Simulation summary

Task: estimate the HSE06 result for Re on Hf's site in HfSiO4 (space group I41/amd) (with the pure elements as reservoirs) (remark: a hybrid suits this metal reservoir poorly; not checked against measurements).
Answer: defect formation energy of the -1 charge state for EF at the valence band edge 14.12 eV, defect formation energy of the -2 charge state for EF at the valence band edge 20.40 eV and defect formation energy of the -3 charge state for EF at the valence band edge 27.17 eV